DFT results

Formula & System & Method & Remark & IR intensity loss per cell (equivalent single line of the same peak height) [km/mol] \\
\hline
hydroxylated α-Al2O3(0001) with a bridging OH density of 15.3 nm⁻² & loss peak (mostly the O-H stretch of OH bonded to two Al; the higher in wavenumber of 2 such) in the infrared difference spectrum (after less before, reacting groups only, field normal to the surface, 20 cm-1 line width) of the step O-H* + O-HfCl3* → (O)2HfCl2* + HCl (earlier: HfCl4 binds at O-H and loses Cl as HCl), 1.4 nm² cell & r2SCAN+rVV10 & not checked against measurements; the product may have lower forms & 14 \\
Si(001)-(2×1) slab with the remaining surface sites passivated by hydrogen & loss peak (mostly the Si-H stretch of SiH2 bonded to two Si) in the infrared difference spectrum (after less before, reacting groups only, field normal to the surface, 20 cm-1 line width) of the step Cl* + H* → HCl(g) (with one atom from each of two neighbouring top atoms that aren't dimerised (SiH-Cl and SiH-H); each site atom also has an outer H), 2.4 nm² cell & r2SCAN+rVV10 & not checked against measurements; this method's intensities are noisy on Si and Ge, and weak ones by twofold or more; the product may have lower forms & 4.1 \\